Computed values

1. AlMe2(OiPr) adsorbed on dried amorphous SiO2, with strained, exposed Si and 1.4 free OH per nm², coverage 0.69 per nm², reacted: its Al on 1 O, its O on 1 Si, inserted into a surface bond, and in the surface 1 Si-O bond opened: rev-vdW-DF2//r²SCAN+rVV10 (remark: the same calculation in r2SCAN+rVV10 missed its lab check; one small patch, and a learned potential made the glass; counts from the monomer, though the vapour can be largely dimers; the surface is metastable, as it has a lower form; other products may be lower) reactive adsorption energy from the gas (negative if exothermic) -3.23 eV
2. CF2 adsorbed at aminated monoclinic HfO2(001) (bridging NH2: 3.8 nm⁻², bridging OH: 3.8 nm⁻²), coverage 0.95 per nm², reacted: CHF2 (with H from the surface, on N): RPBE-D3//r²SCAN+rVV10 (remark: not checked against measurements; the surface is metastable, as it has a lower form; other products may be lower) reactive adsorption energy from the gas (negative if exothermic) -2.56 eV
3. GaMe3 adsorbed on Si(100)-(2×1), with one H on each dimer atom, coverage 0.85 per nm², reacted: split into GaC2H6 (on Si) and CH3 (on Si), 1 Ga-C bond opened: r²SCAN+rVV10 (remark: not checked against measurements; other products may be lower) reactive adsorption energy from the gas (negative if exothermic) -0.64 eV
4. trimethyl(pyrrolidino)silane adsorbed on hydroxylated anatase TiO2(001), with 4.7 terminal OH per nm², coverage 0.78 per nm², reacted: SiC7H18N (with H from the surface, unbound): ωB97M-V//r²SCAN+rVV10 (remark: not checked against measurements; the real surface's reconstruction is left out; other products may be lower) reactive adsorption energy from the gas (negative if exothermic) -1.41 eV
5. O3 adsorbed at the a-Si3N4 surface with 4.3 nm⁻² NH2 and 4.3 nm⁻² NH, coverage 0.86 per nm², reacted: split into O2 (unbound) and O (on Si), 1 O-O bond opened: r²SCAN+rVV10 (remark: not checked against measurements; one small patch, and a learned potential made the glass; the surface is metastable, as it has a lower form; other products may be lower) reactive adsorption energy from the gas (negative if exothermic) -2.12 eV
6. Si0.5Ge0.5(100)-(2×1) with H-capped dimers (one H per dimer atom) and adsorbed SiCl2, coverage 0.82 per nm², reacted: its Si on 1 Ge and 1 Si, inserted into a surface bond, and in the surface 1 Ge-Si bond opened: r²SCAN+rVV10 (remark: not checked against measurements; one random arrangement of the alloy; other products may be lower) reactive adsorption energy from the gas (negative if exothermic) -2.22 eV